| Formula | Space group | Case | Method | Remark | Result |
|---|---|---|---|---|---|
| Pca2₁ Hf0.25Zr0.75O2 with 12.5% Gd on cation sites, compensated by vacancies on 3.12% of O sites | - | cell and ions relaxed to zero stress, single Zr21Hf7Gd4O62 SQS cell, single-domain state, 1 along the long axis, 3 along P measured from the fluorite phase | r2SCAN+rVV10 | not checked against measurements; the polar phase is strongly distorted; a more distorted form of the stress-free polar phase is lower; uncertain, as one strain is very soft; linear only in small strains | piezoelectric constant d31 -4.5 pm/V; piezoelectric constant d32 -1.4 pm/V; piezoelectric constant d15 -0.5 pm/V; piezoelectric constant d24 13.5 pm/V |
| Ru (0001), bare | - | tricarbonyl(trimethylenemethane)ruthenium adsorbed on a full inhibitor layer of 1,3-dimethylimidazol-2-ylidene (bound by IMe → C5H7N2* + ½ H2; 3.8 per nm²), less one molecule per cell,, surface cell area 1.57 nm² | r2SCAN+rVV10 | not checked against measurements; the adsorbed precursor has a lower state, perhaps behind a barrier | molecular adsorption energy (negative if bound) -0.86 eV |
| gas-phase ion-pair formation e⁻ + InH3(NCMe) → InH3⁻ + MeCN⁺ + e⁻ | - | NCMe: acetonitrile | B2GP-PLYP-D3(BJ)//ωB97X-D3(BJ) | not checked against measurements | thermochemical threshold energy at 0 K 12.15 eV |
| wurtzite Al0.75Sc0.25N doped with 8.33% La on the cation sites | - | (0001) film with ε_xx = ε_yy = +2% in the film plane, one Al32Sc12La4N48 SQS supercell, all dipoles reversed together via the layered hexagonal structure | r2SCAN+rVV10 | - | mean travel of the anions relative to the cations 0.987 Å; effective charge of an anion over its travel -3.05 e |
| amorphous Ga-Zn-O with Ga:Zn = 1:1 | - | Zn atom (neighbours O at 1.98, 1.99, 2.04 and 2.07 Å; nearest metal Ga at 2.87 Å; 4.38 Å from the defect) at an O vacancy holding one H (charge 0; as H on metal; the missing O was bonded to 2 Ga and 2 Zn; nearest metals Ga at 1.8 Å, Ga at 1.8 Å, Zn at 2.3 Å, Zn at 2.3 Å and Zn at 3.5 Å) | LAK on r2SCAN geometries | not checked against measurements; a learned potential made the glass; the isotropic part lacks core polarization; this form is never the stable one in HSE06 | isotropic ⁶⁷Zn hyperfine coupling 15.3 MHz; principal ⁶⁷Zn hyperfine value (smallest in size) 14.9 MHz; principal ⁶⁷Zn hyperfine value (middle in size) 15.4 MHz; principal ⁶⁷Zn hyperfine value (largest in size) 15.7 MHz |
| gaseous AlMe2(SiCl3)⁻ | - | doublet, anion of: dimethyl(trichlorosilyl)aluminium | ωB97X-D3(BJ) | - | Al-C distance (center to ligand) 2.000 Å; Al-Si distance 2.477 Å; C-Al-C angle 114 degrees; C-Al-Si angle 106 degrees |
| dissociative attachment process e + NbO(NH2)3 → O⁻ + Nb(NH2)3 in the gas phase | - | - | B2GP-PLYP-D3(BJ)//ωB97X-D3(BJ) | not checked against measurements; a structure keeps a stray imaginary mode | thermochemical threshold energy at 0 K 6.76 eV |
| gas-phase dissociative ionization e⁻ + RuCpEt(CO) → RuCpEt + CO⁺ + 2 e⁻ | - | - | B2GP-PLYP-D3(BJ)//ωB97X-D3(BJ) | not checked against measurements | thermochemical threshold energy at 0 K 16.50 eV |
| Pca2_1 ZrO2 (001) slab in vacuum (8 cation layers) | - | polar c axis, 2 H2O adsorbed on each surface per 27 Å² cell, surfaces labeled by the as-cut polarization | r2SCAN+rVV10 | not checked against measurements; the film left that phase as it relaxed, and what it became depends on the search; sensitive to the arrangement of H; the k-mesh can miss a band edge | ionisation energy (polarization's positive face) 5.20 eV; ionisation energy (polarization's negative face) 5.86 eV; electron affinity (polarization's positive face) 0.83 eV; electron affinity (polarization's negative face) 1.50 eV; computed band gap (counting any surface states) 4.36 eV |
| ordered Hf0.5Zr0.5O2 | Pc, monoclinic | N_O center, polar orthorhombic phase, Hf and Zr in alternate (001) planes, charge -1, at a 4-fold site of O, C1 symmetry, atom: the defect's N, with 2 Hf, 2 Zr and 3 O as neighbours | r2SCAN | - | single-atom (Einstein) wavenumber (stiffest axis, with all other atoms held) 682 cm-1; single-atom (Einstein) wavenumber (middle axis, with all other atoms held) 597 cm-1; single-atom (Einstein) wavenumber (softest axis, with all other atoms held) 541 cm-1 |
| β-Ga2O3 | C2/m | Al on Ga's site next to interstitial O, charge -2, on the Ga site with 6 O at 1.94 to 2.08 Å, atom: Al with 6 O at 1.76 to 1.98 Å, part of the defect | HSE06 ΔSCF on r2SCAN geometries | such values missed their lab check, which had only other elements | core-level Al 2p binding-energy shift (relative to Al on Ga's site at charge 0) -1.10 eV |
| amorphous InGaZnO4 generated with a cooling rate of 3 K/ps | - | In atom (neighbours O at 2.09, 2.10, 2.19, 2.20 and 2.22 Å; nearest metal Zn at 3.25 Å; 3.51 Å from the defect) at an O vacancy (charge +1; the missing O was bonded to 3 Ga; nearest metals Ga at 1.8 Å, Ga at 2.0 Å, Ga at 2.4 Å, Ga at 2.8 Å and Zn at 3.4 Å) | HSE06 on r2SCAN geometries | not checked against measurements; a learned potential made the glass; this method's Ga and In couplings were 30 to 70% too small in two measured radicals; the isotropic part lacks core polarization; this form is never the stable one in HSE06 | isotropic ¹¹⁵In hyperfine coupling -27.2 MHz; principal ¹¹⁵In hyperfine value (smallest in size) -26.7 MHz; principal ¹¹⁵In hyperfine value (middle in size) -27.1 MHz; principal ¹¹⁵In hyperfine value (largest in size) -27.9 MHz |
| amorphous Al2O3 with 7.2 OH per nm² | - | full inhibitor layer of pyrrole (bound by pyrrole + OH* → C4H4N* + H2O), 1.11 nm² cell, 2.7 molecules per nm² | r2SCAN+rVV10 | one patch of a glass that a learned potential made; sensitive to the site; the slab has a lower form; this layer may not form | mean length of the N-Al bonds to the surface 1.89 Å; mean Bader charge of a molecule's largest adsorbed fragment -0.82 e; change in the cell's dipole moment from the uninhibited surface (positive if its positive end points outward) -0.41 e Å |
| rutile cell of 8 TiO2 formula units in which germanium replaces 2 of the titanium atoms | - | stress-free monoclinic Cm structure, one SQS configuration, indexed on the ideal rutile cell with a ≤ b | r2SCAN+rVV10 | not checked against measurements; functionals disagree on whether it's polar; undoped rutile TiO2 comes out much too soft; includes local shifts around the defects | mean polar displacement of Ti along a 0.000 Å; mean polar displacement of Ti along b 0.000 Å; mean polar displacement of Ti along c 0.000 Å; ionic polarization from formal charges 0.6 μC/cm² |
| La3Ni3Zn | Cmcm, orthorhombic | relaxed using the r2SCAN functional, a the shortest axis and c the longest | LAK + Boltzmann transport with a constant mean free path | the same calculation in r2SCAN missed its lab check; a component's sign depends on the scattering that is assumed | ordinary weak-field Hall coefficient at 295 K (negative if electron-like) (field along a) -7.83 ×10⁻¹⁰ m³/C; ordinary weak-field Hall coefficient at 295 K (negative if electron-like) (field along b) -0.067 ×10⁻¹⁰ m³/C; ordinary weak-field Hall coefficient at 295 K (negative if electron-like) (field along c) -2.25 ×10⁻¹⁰ m³/C; ordinary weak-field Hall coefficient at 295 K (negative if electron-like) (averaged over directions) -3.38 ×10⁻¹⁰ m³/C |
| the reaction MoF6* + Si* → MoF5* + SiF* on Si-terminated Mo3Si(110) | - | - | r2SCAN+rVV10//rev-vdW-DF2 | this method puts whole depositions too far uphill | reaction energy (each species adsorbed separately) -1.07 eV |
| HfO2 (amorphous, 6.7 surface OH per nm²) | - | C atom (bonded to O and 2 C, and to O of the surface) of intact adsorbed acetone, areal coverage of 0.84 per square nanometer | HSE06 ΔSCF on r2SCAN+rVV10 geometries | its lab check passed, but had no case like this; one small patch, and a learned potential made the glass; a bond of the surface opens | core-level C 1s binding energy (from the vacuum level of the adsorbate-free surface, calibrated to one measured line) 292.67 eV |
| amorphous In-Ga-Zn oxide (In:Ga:Zn = 1:1:2) | - | O atom (bonded to 1 Ga and 2 Zn; 3.68 Å from the defect) at an O vacancy (charge +2; the missing O was bonded to 2 In and 1 Ga; nearest metals In at 2.2 Å, Ga at 2.5 Å, In at 2.5 Å, Zn at 3.4 Å and In at 3.9 Å) | HSE06 on r2SCAN geometries | such values missed their lab check; a learned potential made the glass; includes a lasting rearrangement of the glass | quadrupole coupling C_Q of ¹⁷O 4.92 MHz |
| ordered GeSe0.75S0.25 | P-1, triclinic | B_i center, atomically ordered alloy | r2SCAN+rVV10 with HSE06 band edges | a lower state may be missing; a charge may not be stable | zero phonon line (hole capture at charge -2) 0.86 eV; relaxation energy (hole capture at charge -2) 0.22 eV; mean phonon energy (hole capture at charge -2) 28 meV; lower bound on the Huang Rhys factor (hole capture at charge -2) 7.9; classical barrier to nonradiative capture (hole capture at charge -2) 0.46 eV; emission width at 300 K (hole capture at charge -2) 0.26 eV |
| the gas-phase reaction IrF5 + NH3 → IrF4(NH2) + HF | - | - | ωB97M-V//PBE0-D3(BJ) | not checked against measurements; a ground state's spin is unsure | reaction enthalpy at 298 K -134.4 kJ/mol; Gibbs energy of reaction at 298 K and 1 bar -126 kJ/mol; Gibbs energy of reaction at 500 K and 1 bar -121 kJ/mol; Gibbs energy of reaction at 700 K and 1 bar -117 kJ/mol |
| an O vacancy near the interface of HfO2/SiO2 on Si(110) | - | 1.6 Å into the amorphous SiO2 from interface 2, the first interface of SiO2 with HfO2, at a site bonded to 2 Si | HSE06 | one site in one model; not converged with the cell's size; this method missed its lab check | effective correlation energy U (charge +1) -2.86 eV |
| one Ir atom on suspended single-layer 1H-MoSe2 with one O substituting for Se on the upper side | - | at its adsorption site for approach from above, sheet supercell of 81 atoms | HSE06+rVV10 on r2SCAN+rVV10 geometries | - | highest filled level relative to the vacuum (on the atom's side) -5.57 eV; lowest empty level relative to the vacuum (on the atom's side) -4.28 eV |
| low-cristobalite SiO2 (101) facet carrying trimethylsilyloxy groups at 2.4/nm² and OH at 2.4/nm² | - | surface C atom (bonded to 3 H, and to O of the adsorbate; 1.5 Å below the adsorbate-free surface's top heavy atom) beside reacted atomic O (turned into CH3O (with CH3 from the slab, on Si)), areal coverage of 0.61 per square nanometer | HSE06 ΔSCF on r2SCAN+rVV10 geometries | its lab check passed, but had no case like this; one of several forms of this termination; other products may be lower | core-level C 1s binding energy (from the vacuum level of the adsorbate-free surface, calibrated to one measured line) 291.46 eV |
| one niobium atom on an unsupported, defect-free monolayer of 1H-MoTe2 | - | adatom at its binding site | r2SCAN+rVV10 | - | Bader charge of Nb 0.70 e; Hirshfeld moment of Nb 2.94 μB; net spin moment 5 μB; shortest Nb-Te distance 2.69 Å; shortest Nb-Mo distance 3.22 Å |